First-principles data

the gas-phase oxidative addition IrCl3 + N2H4 → Ir(NH2)2Cl3 was studied in ωB97X-D3(BJ), where its Hirshfeld charge on the Ir in the product equals 0.44 e.